compound  symmetry  case  observed  theory  remark  result
InGaZnO4  R3m  -  InGaZnO4 (R-3m): band gap = 3.5 eV (single crystal)  B1WC  -  calculated widest gap in the density of states around EF 2.720 eV; calculated HOMO-LUMO energy gap ΔEHL 2.720 eV
trigonal Ti6GaSn2  #157  neutral Sn vacancy (VSn), 27-atom supercell  -  hybrid DFT (HSE06)  -  electronic DOS in a window of about ±0.4 eV centered on the Fermi energy 0.686 states/eV per atom
orthorhombic Zr6MnCu  #65  -  -  DFT (r2SCAN)  -  a-axis lattice constant 6.500 Å; length of lattice vector b 15.10 Å; unit-cell parameter c 3.245 Å; density ρ 6.944 g cm⁻³; mean nearest-neighbor separation 2.862 Å; mean separation ⟨d⟩ between copper and its 14 closest neighbors 3.084 Å
monoclinic ScHf3Al8  #8  -  -  optB88-vdW  -  electronic DOS in a window of about ±0.4 eV centered on the Fermi energy 0.365 states/eV per atom
cubic Sc2Pd  #227  Co-on-Pd substitution (CoPd), 1-in-8 replacement  -  DFT (r2SCAN)  -  a-axis lattice constant 12.40 Å; average distance from the dopant site to its 12 nearest neighbors 2.981 Å; relative change in volume per atom -1.186 %
cubic ScCo4Al  #216  Ga-on-Co substitution (GaCo), 1-in-16 replacement  -  hybrid DFT (HSE06)  doubtful: the cells may be in different spin or electronic states, so their differences needn't come from the stated change  electronic DOS in a window of about ±0.4 eV centered on the Fermi energy 0.277 states/eV per atom; spin polarization around the Fermi energy 17.46 %; total spin moment ms of the cell 24.01 μ_B; largest atomic spin magnetic moment 1.910 μ_B
monoclinic InAl5As5Sb  #8  neutral Sb on the As site (SbAs) (site 5 of 5), 36-atom cell, chemical potentials of the pure elements  -  hybrid DFT (HSE06)  doubtful: it includes the strain energy of another functional's geometry  formation enthalpy 0.75 eV
trigonal Fe2Co2PtNi  #164  (11-20) face, 8.1 Å thick film  -  EAM (force field)  -  surface energy per unit area 2.14 J/m^2
orthorhombic Nb2WRuO8  #65  (010) face, 6.9 Å thick film  -  PBEsol+DMFT  -  largest persistent d-electron local moment in the paramagnet 0.727 μ_B; largest instantaneous d-electron local moment 1.400 μ_B; quasiparticle mass renormalisation 2.022
orthorhombic Fe4Co4Pt  #44  -  -  DFT (PBEsol)  -  heat of formation 0.02 eV/atom
orthorhombic RbBa2TaO5  #71  (010) face, 12.9 Å thick film  -  DFT (r2SCAN)  -  calculated lowest direct band-gap energy E_dir 2.351 eV
FeCoNiAl  F-43m  neutral Co vacancy, 32-atom cell, from the pure elements  -  DFT (r2SCAN)  -  formation enthalpy 1.06 eV
Cd4HgS4Se  Imm2  (100) surface, 8.3 Å film  -  DFT (r2SCAN)  -  E_vac − E_CBM 4.39 eV
tetragonal Ni8Sb  #139  (001) face, 5.4 Å thick film  -  PET-OMat-S (machine-learned potential)  -  surface energy per unit area 1.97 J/m^2
orthorhombic FeCo2Ni5  #65  -  -  DFT (r2SCAN)  -  electronic DOS in a window of about ±0.4 eV centered on the Fermi energy 0.856 states/eV per atom; spin polarization around the Fermi energy -69.12 %; G_VRH 84.47 GPa; Hill Young's modulus EH 223.7 GPa; largest atomic spin magnetic moment 3.024 μ_B; ΔE_mix vs. Cmmm Co3Ni5 and Cmmm Fe3Ni5 6.224 meV per atom
tetragonal SrMgZn  #129  (001) face, 8.0 Å thick film  -  HSE03  doubtful  electronic DOS in a window of about ±0.2 eV centered on the Fermi energy 0.724 states/eV per atom